Task: estimate the r²SCAN+rVV10 result for Rh3Te2 (Cmcm) (face: (0 1 0), rich: Te).
Answer: (010) surface energy γ for the lowest-energy termination at the tellurium-rich limit 0.48 J/m^2 and WF of the (010) termination with the lowest surface energy at the Te-rich chemical potential limit 4.87 eV